Calculated properties

Within transition-state theory on ωB97M-V//r2SCAN+rVV10, the reaction O-AlMe(OiPr)* + H → O-AlMe(OCMe2)* + H2 (hydrogen abstraction by a radical; following O-H* + AlMe2(OiPr) → O-AlMe(OiPr)* + CH4; the grafted Al is bonded to one O and one OH of the surface) on α-cristobalite SiO2(101) terminated by 4.9 non-geminal single silanol groups per nm² (1.63 nm² cell) (remark: not checked against measurements) is found to have a log10 of the rate in s⁻¹ per unoccupied site for gas-phase reactant at 1 Torr crossing the barrier at 100 °C of 3.4, a log10 of the rate in s⁻¹ per unoccupied site for gas-phase reactant at 1 Torr crossing the barrier at 200 °C of 3.8, a log10 of the rate in s⁻¹ per unoccupied site for gas-phase reactant at 1 Torr crossing the barrier at 300 °C of 4.1 and a log10 of the rate in s⁻¹ per unoccupied site for gas-phase reactant at 1 Torr crossing the barrier at 400 °C of 4.3.
Within transition-state theory on rev-vdW-DF2//r2SCAN+rVV10, the etch step (*Si)2(*SiF)SiF + ClF(g) → (*Si)(*SiF)SiF2 + *SiCl (ClF breaking the Si-Si back bond) on (2×1)-reconstructed Si(100) surface with each dimer atom capped by a single F (1.18 nm² cell) (remark: r2SCAN+rVV10 missed its lab check on barriers; a lower path may exist) is found to have a log10 of the forward rate per vacant site (s⁻¹) from the gas at a reactant partial pressure of 1 Torr and 25 °C of 2.7, a log10 of the forward rate per vacant site (s⁻¹) from the gas at a reactant partial pressure of 1 Torr and 250 °C of 2.8, a log10 of the forward rate per vacant site (s⁻¹) from the gas at a reactant partial pressure of 1 Torr and 600 °C of 3.0, a log10 of the rate constant in s⁻¹ for reaction from the adsorbed state at 25 °C of 8.9, a log10 of the rate constant in s⁻¹ for reaction from the adsorbed state at 250 °C of 10.6 and a log10 of the rate constant in s⁻¹ for reaction from the adsorbed state at 600 °C of 11.5.